First-principles data

- the reaction AlH2Cl* → AlH2* + Cl* on Al-terminated NiAl(100): r2SCAN+rVV10//rev-vdW-DF2 (remark: this method puts whole depositions too far uphill) reaction energy for separately adsorbed reactants and products -0.17 eV
- reaction Ti(N(CH3)2)2Cl2* + SiH3* → Ti(N(CH3)2)2Cl* + SiH3Cl* on Si-terminated C49-TiSi2(021) (axes a < c < b): r2SCAN+rVV10//rev-vdW-DF2 (remark: this method puts whole depositions too far uphill) reaction energy for separately adsorbed reactants and products 0.98 eV
- reaction Zr(C2H5)Cp2Cl* → ZrCp2Cl* + C2H5* on Al-terminated D023-ZrAl3(110): rev-vdW-DF2 (remark: this method puts whole depositions too far uphill) reaction energy for separately adsorbed reactants and products -0.71 eV
- bond-breaking step HCOOH* → CHOH* + oxygen adatom on ruthenium (10-15) with a preadsorbed C2H5 density of 5.9 nm⁻², supercell area of 1.35 nm²: optB88-vdW//rev-vdW-DF2 (remark: not checked against measurements; the layer rearranges into a higher form than its reference, and a lower one may exist; the layer rearranges into a lower form than its reference; the layer has a lower arrangement that the search missed; the search may have missed a lower arrangement of the layer) reaction energy for separately adsorbed reactants and products -0.62 eV
- 5-fold site of α-AlF3(01-12), ligand transfer F* + SiCl(CH3)3 → Cl* + SiF(CH3)3, which hands Cl to a top Al atom (originally bonded to 5 F), 1.92 nm² supercell: RPBE//r2SCAN+rVV10 (remark: not checked against measurements; the ligand ends on another atom) ΔE_rxn from the most strongly bound state found to the separated products 0.68 eV
- chlorinated m-HfO2(-111) with 9.2 Cl/nm², ligand transfer Cl* + Si(CH3)3(NMe2) → NMe2* + SiCl(CH3)3, which hands NMe2 to a top Hf atom (originally bonded to 4 O and 3 Cl), 1.31 nm² supercell: ωB97M-V//r2SCAN+rVV10 (remark: not checked against measurements; includes the strain of a crowded layer) reaction energy from the separated reactants to the separated products, in the surface's lowest form found 0.93 eV
- β-Si3N4(10-10) surface without terminating groups, etch step CCl4(g) → CCl3 (near the surface, with no covalent bond to it) + Cl (on 1 Si), with the surface's N-Si and N-Si parted (CCl4 breaking its C-Cl bond), cell area 1.32 nm²: r2SCAN+rVV10 (remark: not checked against measurements; a lower product lies off this path) energy of the product state with respect to the non-interacting reactants -2.38 eV
- loss of one H atom from adsorbed CH3C(CH2)CH3 to the Al/Ru-terminated RuAl(110) surface, leaving CH3C(CH2)CH2* and H*: optB88-vdW//rev-vdW-DF2 (remark: not checked against measurements) reaction energy for separately adsorbed reactants and products -0.37 eV